Calculated properties

With HSE06 on r2SCAN+rVV10 geometries, we obtain for Mg_Ga at the 180° domain wall parallel to (21-30) in hexagonal wurtzite GaN (IDB* wall with one kink per 2.5 unit cells, moving by kink propagation, q = -1, wall area per defect 87 Å²) (remark: not checked against measurements; uncorrected for its images' field, which can attract the wall) an energy of attraction between the defect and the domain wall (negative if they repel) of 0.081 eV and an absolute energy difference between the two domains of 0.000 eV. Calculations on N substituting for O at the 180° domain wall on (100) in ferroelectric orthorhombic (Pca2_1) ZrO<sub>2</sub> (wall without tetragonal-mode reversal or polar-layer shift, one q = -1 defect per 51 Å² of wall, located at (0.25, 0.75, 0.25) in the non-polar parent cell, 3-fold O site) with HSE06 on r2SCAN+rVV10 geometries (remark: not checked against measurements; the fixed cell favours places midway through a step; uncorrected for its images' field, which can attract the wall) yield an energy of attraction between the defect and the domain wall (negative if they repel) of 0.102 eV. Calculations on a N vacancy at the 180° domain wall on (21-30) in wurtzite AlN (IDB* wall with one kink per 2.5 unit cells, moving by kink propagation, q = +1, wall area per defect 82 Å²) with r2SCAN on r2SCAN+rVV10 geometries (remark: not checked against measurements; uncorrected for its images' field, which can attract the wall) yield an energy of attraction between the defect and the domain wall (negative if they repel) of 0.224 eV and an absolute energy difference between the two domains of 0.000 eV. Calculations on Ti_Ga at the 180° domain wall parallel to (10-10) in hexagonal wurtzite GaN (zigzag inversion domain boundary (IDB*), charge state q = +1, one defect per 99 Å² of wall) with PBEsol on r2SCAN+rVV10 geometries (remark: not checked against measurements; uncorrected for its images' field, which can attract the wall) yield an energy of attraction between the defect and the domain wall (negative if they repel) of 0.140 eV and an absolute energy difference between the two domains of 0.000 eV. Calculations on wurtzite AlN with Si on an Al site and C on an N site, paired, at the 180° domain wall on (21-30) (stepped IDB* (a kink each 2½ cells), propagating through movement of those kinks, net defect charge 0, defect coordinates (0.333, 0.667, 0) and (-0.333, 0.333, 0) referred to the cell of the nonpolar parent phase, one defect in each 82 Å² of wall) with PBEsol on r2SCAN+rVV10 geometries (remark: not checked against measurements) yield an energy of attraction between the defect and the domain wall (negative if they repel) of 0.070 eV and an absolute energy difference between the two domains of 0.000 eV. With PBEsol on r2SCAN+rVV10 geometries, we obtain for Ta in place of Hf paired with N in place of O at the 180° domain wall on (010) in polar orthorhombic (Pca21) Hf0.5Zr0.5O2 (with the tetragonal pattern kept and the polar layers in register, cations ordered in planes that alternate along c, charge 0, defect at (0, 0, 0) and (0.25, -0.25, 0.25) of the non-polar parent's cell, 3-fold O site, one defect per 53 Å² of wall) (remark: not checked against measurements; the wall slides freely from some places) an energy of attraction between the defect and the domain wall (negative if they repel) of 0.135 eV. Calculations on the V_Al–O_N complex at the 180° (10-10) domain wall in wurtzite AlN (zigzag inversion domain boundary IDB*, charge state -2, defect at fractional coordinates (0.333, 0.667, 0) and (0.333, 0.667, -0.5) of the non-polar parent cell, one defect per 93 Å² of wall) with LDA on r2SCAN+rVV10 geometries (remark: not checked against measurements; the defect partly reverses its neighbours; uncorrected for its images' field, which can attract the wall) yield an energy of attraction between the defect and the domain wall (negative if they repel) of 0.136 eV and an absolute energy difference between the two domains of 0.860 eV. Calculations on Al in place of Ti at the 180° domain wall on (100) in tetragonal BaTiO3 (with a and b clamped to SrTiO3, charge -1, defect at (0.5, 0.5, 0.5) of the non-polar parent's cell, one defect per 65 Å² of wall) with r2SCAN+rVV10 (remark: not checked against measurements; uncorrected for its images' field, which can attract the wall) yield an energy of attraction between the defect and the domain wall (negative if they repel) of 0.008 eV and an absolute energy difference between the two domains of 0.000 eV.